Calculated properties

LaRu$_{2}$Ga$_{2}$H (P4/mmm, tetragonal)
functional: PBEsol
coherence length ξ of the defect-free superconductor: 21 nm
λ$_{ep}$⟨(ħω)²⟩: 344 meV²
spread of SC gap Δ(k) over the FS: 177 %
λ$_{L}$ (clean limit): 72 nm
electron-phonon-coupling-weighted log-average phonon energy: 9.3 meV
defect-free depairing current density j$_{dp}$: 94 MA/cm²